compound & symmetry & system & method & remark & result \\
\hline
PbYO2Cl & I4mm & - & SevenNet-l3i5 (machine-learned potential) & without LO-TO splitting & highest phonon wavenumber at q = 0 (without LO–TO splitting) 478 1/cm \\
NiAs-type SnCu & P63/mmc & +2.4% biaxial strain in the (10-10) plane, other dimensions held & HSE03 & - & strain energy E_s 11.76 meV/atom; mean biaxial stress (tension positive) 3.757 GPa \\
Rb4OSe & P4/mmm & - & r2SCAN & - & cell volume per atom 34.0 A^3/atom \\
Al3InP2Sb2 & R3m & +1.5% isotropic strain within the (0001) plane & HSE06 & - & calculated VBM–CBM gap 1.11 eV \\
PbSr2S3 & P-3m1 & - & WC & - & electron band mass 0.30 m0 \\
Ba2TaSnO6 & P4/mmm & -0.75% uniaxial strain along [110] & TM & - & cell volume per atom 14.5 A^3/atom \\
Fe2Mn4GeSi & P-4m2 & pressure: 16 GPa & SCAN+rVV10 & doubtful & magnetic moment per atom 0.50 μ_B/atom \\
TiAl3-type Pd3V & - & -1% isotropic strain within the (001) plane & r2SCAN & - & magnetic moment per atom 0.29 μ_B/atom \\
Al3InSb4 & I-42m & -1% isotropic strain within the (100) plane & PBEsol & - & lowest optical phonon frequency at Γ (imaginary shown as negative) 50.37 1/cm \\
RhTaNb2 & P4/mmm & - & HSE06 & - & elastic tensor component C13 159.7 GPa; elastic tensor component C33 315.6 GPa; elastic tensor component C44 68.15 GPa; isotropic Poisson ratio (VRH) 0.398 \\
Zn3CdMgO5 & R3m & - & PET-OMat-S+D3(BJ) (machine-learned potential) & - & lowest optical phonon frequency at Γ (imaginary shown as negative) 42.99 1/cm; κ_l,avg (300 K) 15.00 W/mK; lattice thermal conductivity perpendicular to the c axis at 300 K 19.18 W/mK; c-axis phonon thermal conductivity κ_ph at T = 300 K 6.641 W/mK; direction-averaged lattice contribution to the thermal conductivity at 300 K with every element isotopically pure 16.12 W/mK \\
SnGe & P-3m1 & +1.6% isotropic strain within the (0001) plane & LDA (VWN) & - & N(E) within ~0.2 eV of E_F 0.234 states/eV per atom; average Fermi velocity 3.896 10⁵ m/s \\
V2Ta5 & R-3m & - & LDA & - & cell volume per atom 16.0 A^3/atom \\
CrB & Pnma & - & HSE06 & without LO-TO splitting & highest phonon wavenumber at q = 0 (without LO–TO splitting) 822 1/cm \\
Ga3AlSiO8 & Cm & - & MACE-MPA-0 (machine-learned potential) & - & B_0 167 GPa \\
Zn2CdSe2Te & Cmc21 & - & Stillinger-Weber (force field) & - & cell volume per atom 26.2 A^3/atom \\
Mn6N & P-31m & -0.8% isotropic strain within the (0001) plane & WC & - & N(E) within ~0.2 eV of E_F 1.063 states/eV per atom \\
GaInO3 & Cmc21 & uniaxial [100] strain of -1.5% & rVV10 & - & strain energy E_s 1.649 meV/atom; axial stress under uniaxial loading (tensile positive) -2.750 GPa \\
Ge3C & P3m1 & - & PET-MAD-S 1.6 (machine-learned potential) & - & lowest optical phonon frequency at Γ (imaginary shown as negative) 92.33 1/cm \\
RbSi & P3m1 & - & vdW-DF & doubtful & average Fermi velocity 3.320 10⁵ m/s \\
CsAuZnTeSe & C2/m & - & PET-MAD-S 1.6 (machine-learned potential) & - & cell volume per atom 32.2 A^3/atom \\
Al2Pt2LaMg & P-3m1 & - & SevenNet-l3i5 (machine-learned potential) & - & B_0 89 GPa \\
Ca5SrSe6 & C2/m & - & r2SCAN & - & average Se-site bond length (6 nearest neighbors) 2.998 Å \\
NiV2 & Fmmm & +2% biaxial strain parallel to (010), zero out-of-plane strain & r2SCAN & - & mean NN distance 2.533 Å; shortest bond length from V to its first coordination sphere 2.533 Å; distance from vanadium to the furthest atom in its first coordination sphere 2.861 Å \\